DFT results

* monoclinic Hf3Ta2O11 (P2_1/c, no. 14): HSE formation enthalpy -3.30 eV atom⁻¹
* orthorhombic iron difluoride (FeF2) (Imma, no. 74): r²SCAN+U formation enthalpy -2.36 eV atom⁻¹; vs experimental value: FeF2 (P42/mnm): formation enthalpy = -711.3 kJ/mol (298 K)
* cubic Hf2Ni21B6 (Fm-3m, no. 225): r²SCAN formation enthalpy -0.38 eV atom⁻¹
* hollandite-type RbCr4O8: GGA-PBE formation enthalpy -1.95 eV atom⁻¹